Calculated properties

With r2SCAN+rVV10, we obtain for monolayer CdCl2 on monolayer GaSe in parallel alignment, on sliding from AbbA BcA to AbbA CaB registry (sites lettered from the bottom, anions in capitals, strained to a common lattice) (remark: not checked against measurements) an in-plane lattice constant of 3.769 Å, a biaxial strain in the GaSe layer of 0.48 %, a biaxial strain in the CdCl2 layer of -1.14 %, a shift in the vacuum electrostatic potential step, Δ(V_above − V_below) of -4.7 mV, a switchable vertical polarization in 2D (half the absolute difference in areal dipole density between the two states) of 0.021 pC/m and an interlayer binding energy (in AbbA CaB stacking) of 13.05 meV/Å².
With r2SCAN+rVV10, we obtain for a parallel bilayer of CdCl2 on ZrSe2 sliding from AbC AbC to AbC BcA stacking (sites lettered from the bottom, anions in capitals, strained to a common lattice) (remark: not checked against measurements) an in-plane lattice constant of 3.798 Å, a biaxial strain in the ZrSe2 layer of 0.19 %, a biaxial strain in the CdCl2 layer of -0.37 %, a shift in the vacuum electrostatic potential step, Δ(V_above − V_below) of -40.2 mV, a switchable vertical polarization in 2D (half the absolute difference in areal dipole density between the two states) of 0.178 pC/m and an interlayer binding energy per unit area in AbC AbC stacking of 13.71 meV/Å^2.
Calculations on a 5-layer stack of InSe in AbbA BccB CaaC AbbA CaaC stacking (sites lettered from the bottom, anions in capitals) with optB86b-vdW (remark: not checked against measurements) yield a lattice parameter fixed to that of the isolated monolayer of 4.022 Å, a potential step ΔV (upper minus lower vacuum) of -11.8 mV and a 2D sheet polarization normal to the plane (positive toward the top) of -0.104 pC/m.
Calculations on a parallel bilayer of MgBr2 on GaSe sliding from AbbA BcA to AbbA CaB stacking (sites lettered from the bottom, anions in capitals, strained to a common lattice) with r2SCAN+rVV10 (remark: not checked against measurements) yield an in-plane lattice constant of 3.774 Å, a biaxial strain in the GaSe layer of 0.61 %, a biaxial strain in the MgBr2 layer of -1.23 %, a shift in the vacuum electrostatic potential step, Δ(V_above − V_below) of 5.8 mV, a switchable vertical polarization in 2D (half the absolute difference in areal dipole density between the two states) of 0.026 pC/m and an interlayer binding energy (in AbbA BcA stacking) of 12.73 meV/Å².
With rev-vdW-DF2, we obtain for a bilayer of WSiGeN4 (N-Si-N-W-N-Ge-N from the bottom) on WSi2N4 sliding from AbBcBbA BcCaCcB to AbBcBbA CaAbAaC stacking (sites lettered from the bottom, anions in capitals, strained to a common lattice) (remark: not checked against measurements) an in-plane lattice constant of 2.933 Å, a shift in the vacuum electrostatic potential step, Δ(V_above − V_below) of -303.7 mV, a switchable vertical polarization in 2D (half the absolute difference in areal dipole density between the two states) of 1.345 pC/m and a peak interlayer shear stress (out of AbBcBbA BcCaCcB stacking) of 493 MPa.
With optB86b-vdW, we obtain for a parallel bilayer of GaSe-type AlS on GaS sliding from AbbA BccB to AbbA CaaC stacking (sites lettered from the bottom, anions in capitals, strained to a common lattice) (remark: not checked against measurements) an in-plane lattice constant of 3.577 Å, a shift in the vacuum electrostatic potential step, Δ(V_above − V_below) of 4.8 mV, a switchable vertical polarization in 2D (half the absolute difference in areal dipole density between the two states) of 0.021 pC/m and a peak interlayer shear stress (out of AbbA CaaC stacking) of 289 MPa.
Calculations on a bilayer of α-In2Se3-type Al2Te3 (fourfold side down) sliding from AbBcA BcCaB to AbBcA CaAbC stacking (sites lettered from the bottom, anions in capitals) with optB86b-vdW (remark: not checked against measurements) yield a lattice parameter fixed to that of the isolated monolayer of 4.090 Å.
Calculations on a parallel GaSe homobilayer undergoing a sliding-induced stacking transition from AbbA BccB to AbbA CaaC (at -2% biaxial strain, sites lettered from the bottom, anions in capitals) with optB86b-vdW (remark: not checked against measurements) yield an in-plane lattice constant held at that of the equally strained single layer of 3.698 Å, a shift in the vacuum electrostatic potential step, Δ(V_above − V_below) of 47.3 mV, a switchable vertical polarization in 2D (half the absolute difference in areal dipole density between the two states) of 0.210 pC/m, a 2D elastic coefficient C11 for an individual layer of 85.0 N/m and a 2D elastic coefficient C12 for an individual layer of 22.2 N/m.
With rev-vdW-DF2, we obtain for a bilayer of WSSe (S-W-Se from the bottom) on WSSe (Se-W-S from the bottom) sliding from AbA BcB to AbA CaC stacking (at -2% biaxial strain, sites lettered from the bottom, anions in capitals) (remark: not checked against measurements) an in-plane lattice constant held at that of the equally strained single layer of 3.169 Å, a shift in the vacuum electrostatic potential step, Δ(V_above − V_below) of 133.6 mV, a switchable vertical polarization in 2D (half the absolute difference in areal dipole density between the two states) of 0.592 pC/m, a 2D elastic coefficient C11 for an individual layer of 160.3 N/m and a 2D elastic coefficient C12 for an individual layer of 30.1 N/m.
With rev-vdW-DF2, we obtain for a parallel-stacked AlTe bilayer (GaSe structure) along the AbbA BccB → AbbA CaaC sliding path (sites lettered from the bottom, anions in capitals) (remark: not checked against measurements) a lattice parameter fixed to that of the isolated monolayer of 4.087 Å, a shift in the vacuum electrostatic potential step, Δ(V_above − V_below) of 52.7 mV, a switchable vertical polarization in 2D (half the absolute difference in areal dipole density between the two states) of 0.233 pC/m, a 2D elastic coefficient C11 for an individual layer of 59.9 N/m and a 2D elastic coefficient C12 for an individual layer of 14.0 N/m.
With r2SCAN+rVV10, we obtain for monolayer AlInSe3 in the α-In2Se3 structure with atomic sequence Se–Al–Se–In–Se from bottom to top (relaxed from a polar start, fourfold metal below and sixfold above) (remark: another form is lower than the polar one) an in-plane lattice constant of 3.913 Å.
With rev-vdW-DF2, we obtain for a WSe2 6-layer with stacking sequence AbA/BcB/AbA/CaC/BcB/CaC (sites lettered from the bottom, anions in capitals) (remark: not checked against measurements) a lattice parameter fixed to that of the isolated monolayer of 3.299 Å, a potential step ΔV (upper minus lower vacuum) of 53.3 mV and a 2D sheet polarization normal to the plane (positive toward the top) of 0.472 pC/m.
With rev-vdW-DF2, we obtain for 6L WS2 (AbA/CaC/AbA/BcB/AbA/BcB) (sites lettered from the bottom, anions in capitals) (remark: not checked against measurements) a lattice parameter fixed to that of the isolated monolayer of 3.170 Å, a potential step ΔV (upper minus lower vacuum) of -61.1 mV and a 2D sheet polarization normal to the plane (positive toward the top) of -0.541 pC/m.
Calculations on bilayer In2S3 in the α-In2Se3 structure, fourfold sides facing inward, on the sliding path from AcBbA BcCaB to AcBbA CaAbC stacking (at -4% biaxial strain, sites lettered from the bottom, anions in capitals) with DFT (LDA) (remark: not checked against measurements; a layer's own planes slip at some shifts, so it may keep its form only by symmetry) yield an in-plane lattice constant held at that of the equally strained single layer of 3.672 Å, a shift in the vacuum electrostatic potential step, Δ(V_above − V_below) of 16.1 mV, a switchable vertical polarization in 2D (half the absolute difference in areal dipole density between the two states) of 0.071 pC/m and an interlayer shear strength of 305 MPa.
With r2SCAN+rVV10, we obtain for a bilayer of GaSe-type Ga2SeTe (Te-Ga-Ga-Se from the bottom) on GaSe-type Ga2SeTe (Se-Ga-Ga-Te from the bottom) sliding from AbbA BaaB to AbbA CbbC stacking (sites lettered from the bottom, anions in capitals) (remark: not checked against measurements) a lattice parameter fixed to that of the isolated monolayer of 3.914 Å, a magnitude of the electrostatic potential step across a lone GaSe-type Ga2SeTe layer on this lattice of 0.357 V, an interlayer binding energy (in AbbA BaaB stacking) of 15.44 meV/Å², a sliding barrier out of AbbA BaaB stacking of 20.41 meV per unit cell, a sliding barrier per area (out of AbbA BaaB stacking) of 1.538 meV/Å² and an energy barrier for layer sliding from AbbA CbbC stacking of 10.32 meV per unit cell.
With DFT (LDA), we obtain for a 6-layer stack of BN in Ab Bc Ab Bc Ca Ab stacking (sites lettered from the bottom, anions in capitals) (remark: not checked against measurements) a lattice parameter fixed to that of the isolated monolayer of 2.489 Å, a potential step ΔV (upper minus lower vacuum) of 446.4 mV and a 2D sheet polarization normal to the plane (positive toward the top) of 3.953 pC/m.